Calculated properties

r²SCAN+rVV10 gives the reaction WCl4* → WCl3* + Cl* (further dissociation; following WCl5 → WCl4* + Cl*; the grafted W is bonded to four W of the surface) on unpassivated W(110) surface (A = 1.13 nm² per surface cell) (remark: not checked against measurements; other bonds change too) a reaction energy of -1.58 eV.

r²SCAN gives the NiAl(110)/C/NiAl(110) sandwich (CsCl-type NiAl, 3.4 C atoms per nm²) (lower layer first, close-packed rows parallel) (remark: an idealized interface) a mean Bader charge of the interlayer's C atoms of -0.79 e, a shortest C-Al distance of 2.22 Å and a shortest C-Ni distance of 2.00 Å.

HSE06 gives the (H<sub>i</sub>–H<sub>i</sub>) defect complex in 4H-carborundum (4H polytype, charge -1, spin 1/2, about C1 symmetry, nucleus: Si with 4 C at 1.88 to 1.89 Å, 3.95 Å from the atom with the most spin) (remark: this charge is never the stable one) a net spin on the atom (in its Voronoi cell) of 0.017 electrons, a net s spin on the atom (in its PAW sphere) of 0.003 electrons, a net p spin on the atom (in its PAW sphere) of 0.010 electrons and a net d spin on the atom (in its PAW sphere) of 0.001 electrons.

r²SCAN+rVV10 gives a shorted capacitor of polar (Pca21) Hf0.5Zr0.5O2 (001) between Mo(110) electrodes (8 cation planes thick, ordered alloy, bcc Mo strained to fit the film, abrupt single-domain model, polarization counted from cubic fluorite, with 1/2 O added for each outermost cation at its top interface, polarized toward the top interface, planes counted from the interface that the polarization points away from) (remark: not checked against measurements) an out-of-plane polar cation-anion offset in cation plane 2 of 0.27 Å, an out-of-plane polar cation-anion offset in cation plane 3 of 0.29 Å, an out-of-plane polar cation-anion offset in cation plane 4 of 0.29 Å, an out-of-plane polar cation-anion offset in cation plane 5 of 0.29 Å, an out-of-plane polar cation-anion offset in cation plane 6 of 0.29 Å and an out-of-plane polar cation-anion offset in cation plane 7 of 0.29 Å.

transition-state theory on HSE06-D3(BJ)//r²SCAN+rVV10 gives the reaction O-H* + MoCl5 → O-MoCl4* + HCl at a full inhibitor layer of acetic acid (bound by AcOH + OH* → C2H3O2* + H2O; 4.5 per nm²), less one molecule per cell, on hydroxylated monoclinic ZrO2(-111), with 4.5 bridging OH per nm² (1.33 nm² cell, gas at 10 Pa) (remark: not checked against measurements; an unconfirmed saddle; with estimated vibrations) a Arrhenius activation energy of the reaction from the adsorbed state (400 °C) of 0.57 eV, a log10 of the rate constant of the reaction from the adsorbed state in s⁻¹ (400 °C) of 9.3, a log10 of the reverse rate constant in s⁻¹ (400 °C) of 4.5 and a log10 of the reaction probability per collision (400 °C) of -0.5.

HSE06 on r²SCAN+rVV10 geometries predicts that Al<sub>0.67</sub>Sc<sub>0.33</sub>N with 16.7% cation-site Y doping in the layered-hexagonal (h-BN-type) phase, layers held planar (fully relaxed, single Al<sub>24</sub>Sc<sub>16</sub>Y<sub>8</sub>N<sub>48</sub> SQS) (remark: not checked against measurements) has a highest filled level relative to the wurtzite phase's (aligned at the anions) of 1.16 eV and a lowest empty level relative to the wurtzite phase's (aligned at the anions) of -0.68 eV.

r²SCAN + Boltzmann transport with electron-phonon scattering gives D022 niobium trialuminide (No. 139) (remark: this method missed its lab check on Hall coefficients for a constant mean free path; the functionals disagree on the Hall coefficient's sign) an ordinary weak-field Hall coefficient at 295 K (negative if electron-like) (field along a) of -59.5 ×10⁻¹⁰ m³/C, an ordinary weak-field Hall coefficient at 295 K (negative if electron-like) (field along c) of 110 ×10⁻¹⁰ m³/C and an ordinary weak-field Hall coefficient at 295 K (negative if electron-like) (averaged over directions) of -2.99 ×10⁻¹⁰ m³/C.

ωB97X-D3(BJ) gives gaseous MoO2Br (name: bromodioxomolybdenum) a zero-point energy of 0.188 eV.

ωB97M(2) with measured sublimation enthalpies predicts that the reaction MoOCl4(g) + 4/3 CH3OH(g) → Mo(s) + 1/3 CO2(g) + CO(g) + 4 HCl(g) + 2/3 H2O(g) (remark: the same calculation in ωB97M-V missed its lab check) has a reaction enthalpy at 298 K of 0.75 eV.

r²SCAN molecular dynamics predicts that the recoil ejection of SiF2 from the surface of hydrogen-terminated Si<sub>0.5</sub>Ge<sub>0.5</sub> (100)-(2×1) with singly capped dimer atoms, modified by adding 1.6 × 10¹⁴ cm⁻² of HF (kick along the outward normal to the group SiF2 as a whole, which has 1 Si-Si and 1 Si-Ge bonds to the surface and whose Si lies 1.45 Å below the highest atom, 1.22 nm² cell at 0 K, one trajectory after a recoil of 4.909 eV) has a rise of the SiF2 (at 464.8 fs) of 3.50 Å.

r²SCAN+rVV10 gives the reaction Ni(acac)2* → Ni vacancy + Ni(acac)2(g) at a top Ni atom (originally bonded to 5 Cl) on NiCl<sub>2</sub>(10-14) slab (surface area of 1.44 nm² per cell) (remark: not checked against measurements; another spin state is close in energy) a desorption energy of the etch product of 2.35 eV.

rev-vdW-DF2 predicts that the band of the Al-N stretch of NH2 bonded to Al and Hf (one mode per cell) at the reacting site after the step N-H* + HfCl4 → N-HfCl3* + HCl on AlN(10-10) with NH<sub>2</sub> and H coadsorbed one per site on all first-layer Al and N atoms respectively (in-plane cell area of 0.9 nm²) (remark: the product may have lower forms; less sure, as it couples to atoms that were held) has a harmonic wavenumber of 614 cm-1.

ωB97M-V//ωB97X-D3(BJ) predicts that the gas-phase dissociative electron attachment e⁻ + InMe(OMe) → InMe + OCH3⁻ (remark: not checked against measurements) has a thermochemical threshold energy at 0 K of 0.33 eV.

r²SCAN ΔSCF on r²SCAN+rVV10 geometries predicts that a surface Si atom (bonded to 4 O, and to O of the adsorbate; 1.5 Å below the adsorbate-free surface's top heavy atom) beside intact adsorbed BuPO3H2 on dried amorphous SiO2, with strained, exposed Si and 1.4 free OH per nm² (coverage 0.69 per nm²) (remark: its lab check passed, but had no case like this; one small patch, and a learned potential made the glass; the surface is metastable, as it has a lower form; at best metastable, as a reacted form is lower) has a core-level Si 2p3/2 binding energy (from the vacuum level of the adsorbate-free surface, calibrated to one measured line) of 109.62 eV, a core-level Si 2p3/2 binding-energy shift (relative to the substrate's own line) of 0.81 eV, an initial-state part of the Si 2p3/2 shift (relative to the substrate's own line) of 1.03 eV and a final-state (screening) part of the Si 2p3/2 shift (relative to the substrate's own line) of -0.22 eV.

r²SCAN+rVV10 predicts that one nickel atom on free-standing monolayer 1H-MoSe<sub>2</sub> with a vacancy of one molybdenum and three of its selenium neighbours (cut from the upper face) (adsorption from the upper side, relaxed) has a Bader charge of Ni of 0.18 e, a Hirshfeld moment of Ni of 0.22 μB, a net spin moment of 0 μB, a shortest Ni-Se distance of 2.25 Å and a shortest Ni-Mo distance of 2.68 Å.

PBE0-D3(BJ)//ωB97X-D3(BJ) gives the gas-phase silylation RhCp(CO)2 + SiH4 → Rh(SiH3)(CO)2 + CpH (remark: not checked against measurements) a reaction enthalpy at 298 K of 122.0 kJ/mol.

r²SCAN+rVV10//rev-vdW-DF2 predicts that the elementary step CHCHCC* + * → CHCCC* + H* on Al<sub>3</sub>Ta(110) with Al termination (remark: the same calculation in rev-vdW-DF2 missed its lab check; the surface itself rearranges) has an activation barrier from the adsorbed reactant of 2.11 eV.

transition-state theory on rev-vdW-DF2//r²SCAN+rVV10 predicts that the reaction [C6H6N]* + Hf(MeCp)2Me(OMe) → Me* + [C6H6N]Hf(MeCp)2(OMe) (Hf(MeCp)2Me(OMe) = methoxo(methyl)bis(methylcyclopentadienyl)hafnium) at a full inhibitor layer of aniline (bound by aniline → C6H6N* + ½ H2; 5.4 per nm²), less one molecule per cell, on bare Cu(111) slab (A = 1.48 nm², P = 10 Pa) (remark: not checked against measurements; a surface atom is drawn up, over an unknown barrier; the separated products may be too high; with estimated vibrations) has a Arrhenius activation energy of desorption of the gaseous product (250 °C) of 0.78 eV and a log10 of the rate constant of desorption of the gaseous product in s⁻¹ (250 °C) of 12.1.

HSE06 ΔSCF on r²SCAN geometries predicts that the (Ti<sub>Hf</sub>–O<sub>i</sub>) defect complex in baddeleyite-type hafnium dioxide (charge 0, on the O site with 3 Hf at 2.04 to 2.14 Å, atom: Ti with 7 O at 1.89 to 2.38 Å, part of the defect) (remark: such values missed their lab check, which had only other elements) has a core-level Ti 2p binding-energy shift (relative to Ti on Hf's site at charge 0) of -0.01 eV.

r²SCAN+rVV10 gives the Sn_4 cluster on Ru(0001) with a 1/4 ML (2×2) O overlayer in hcp hollow sites (without surface reaction) (remark: this method missed its lab check; the slab's magnetism may be an artefact) an energy of the heaped or upright form less the flat-lying form of 0.53 eV.

harmonic transition-state theory on optB88-vdW//rev-vdW-DF2 predicts that the reaction SiI2* → SiI* + I* on Si-terminated tetragonal WSi2(112) (remark: the same calculation in rev-vdW-DF2 missed its lab check on barriers; a pose with a barely broken bond is lower; the saddle is mainly another motion than the bond's breaking) has a log10 of the forward rate constant in s⁻¹ (200 °C) of 11.5, a log10 of the forward rate constant in s⁻¹ (300 °C) of 11.6 and a log10 of the forward rate constant in s⁻¹ (400 °C) of 11.7.

HSE06 on r²SCAN geometries gives a Ga atom (bonded to 5 O; 3.96 Å from the defect) at an O vacancy holding one H (charge -1; as H on metal; the missing O was bonded to 3 In; nearest metals In at 1.7 Å, In at 2.1 Å, In at 2.3 Å, Ga at 3.0 Å and Zn at 3.1 Å) in amorphous In-Ga-Zn oxide (In:Ga:Zn = 4:2:3) (remark: such values missed their lab check; a learned potential made the glass; it may ionize in a larger cell; metals trap two of the electrons, and in HSE06 such forms are almost never as stable as charge +1) a quadrupole coupling C_Q of ⁷¹Ga of 11.4 MHz.

HSE06 ΔSCF predicts that an O atom (bonded to 2 Al at 1.79 to 1.80 Å, 1 Zn at 2.02 Å and 1 In at 2.41 Å; 3.2 Å from the defect's centre; 0.7 Å into the amorphous In3GaZn2O8 from the interface) at an O vacancy with added NH (charge +3; spin moment 1 μB; 1.0 Å into the amorphous In3GaZn2O8 from the interface) in a stack of amorphous Al<sub>2</sub>O<sub>3</sub> film on amorphous In<sub>3</sub>GaZn<sub>2</sub>O<sub>8</sub> (remark: atoms' shifts narrowly missed their lab check; one small model of the interface; the mean of any spin-split line; includes a wider rearrangement of the stack; atoms move off their sites) has a core-level O 1s binding-energy shift (relative to the same atom without the defect) of 1.70 eV.

r²SCAN predicts that the F<sub>O</sub> defect in sapphire (aluminium oxide) (charge +1, atom: O with 4 Al at 1.87 to 1.96 Å, 2.6 Å from the defect) has a Bader charge of O (ground state) of -1.67 e and a change in the Bader charge of O (from the perfect crystal) of 0.00 e.

r²SCAN gives zirconium-on-aluminum-site plus aluminum monovacancy pair in ZrAl (No. 63) (remark: not checked against measurements; uses lower magnetic states in which it wasn't relaxed) a migration volume (along c) of 3.2 Å³, a Vineyard attempt frequency (along c) of 1.7 THz and a magnitude of the saddle's imaginary frequency (along c) of 1.2 THz.

harmonic transition-state theory on rev-vdW-DF2 predicts that the reaction HI* + O* → OH* + I* on Si-terminated hexagonal MoSi2(10-11) (remark: this method missed its lab check on barriers) has a log10 of the forward rate constant in s⁻¹ (200 °C, per site at unit coverages) of 11.5, a log10 of the forward rate constant in s⁻¹ (300 °C, per site at unit coverages) of 11.6 and a log10 of the forward rate constant in s⁻¹ (400 °C, per site at unit coverages) of 11.7.

rev-vdW-DF2 on r²SCAN+rVV10 geometries predicts that the reaction Si-O + CH3OH → Si-OCH3 + H-O of one molecule with one Si-O bond in Si<sub>27</sub>C<sub>18</sub>O<sub>45</sub>H<sub>54</sub> model of organosilicate glass (SiCOH) with a methyl-to-silicon ratio of 2:3 (bond with min. E<sub>TS</sub> among those tested) (remark: barely checked against measurements; the glass is a bond-switching model; probably about 0.2 eV too low, to judge by coupled cluster on molecules) has an activation barrier (from the molecule's lowest state beside the bond) of 1.18 eV.

ωB97M-V/SMD//B3LYP-D4 gives the aqueous cleavage of the B-N bond of B(NH2)(OH)-NHB(NH2)2 (a cluster model of boron nitride) by HF with H3O⁺ (3 additional explicit water molecules, 1 M preassociated etchant, associative pathway) (remark: this method missed its lab check; probably overstates the barrier, as another protonated group would leave first; rough, as its top isn't a saddle) a gas-phase electronic part of the Gibbs energy barrier at 25 °C of 63.3 kJ/mol, a continuum solvation part of the Gibbs energy barrier at 25 °C of 18.1 kJ/mol, a zero-point part of the Gibbs energy barrier at 25 °C of -10.4 kJ/mol, a thermal enthalpy part of the Gibbs energy barrier at 25 °C of 0.4 kJ/mol and an entropic (-TΔS) part of the Gibbs energy barrier at 25 °C of -1.0 kJ/mol.

B3LYP-D4/C-PCM gives the fourth transition state in the aqueous cleavage of the Si-O bond of SiF3-OSi(OH)3 (a cluster model of SiO2) by two HF (3 further explicit waters, etchant at 1 mol/L, its parts already together, associative path; at this point: Si-O breaks) a Si-O distance (bond to the leaving group) of 3.203 Å and a magnitude of the imaginary frequency of 37 cm-1.

scalar-relativistic r²SCAN predicts that a free pair of neutral aluminum and xenon atoms (lowest-lying state found, unrestricted orbitals) has a net number of unpaired spins (0.25 Å apart) of 1, a net number of unpaired spins (0.3 Å apart) of 1, a net number of unpaired spins (0.35 Å apart) of 1, a net number of unpaired spins (0.4 Å apart) of 1, a net number of unpaired spins (0.45 Å apart) of 5 and a net number of unpaired spins (0.5 Å apart) of 3.

r²SCAN + defect scattering theory predicts that Al<sub>2</sub>Y (No. 227) (remark: not checked against measurements; this defect holds the excess only below a site fraction of about 2e-11 at 400 °C) has a residual resistivity per at.% of excess Al (dilute limit, with Y vacancy as the compensating defect) of 61.1 μΩ cm.

optB88-vdW//rev-vdW-DF2 gives the reaction HCl* → Cl* + H* on Sc/Si-terminated ScSi(010) (axes c < a < b) (remark: the same calculation in rev-vdW-DF2 missed its lab check; probably too high; no saddle, as the path falls straight to the products; a reactant or product has no intact minimum) an energy of the proposed path's top relative to the gas-phase reactant of -0.57 eV.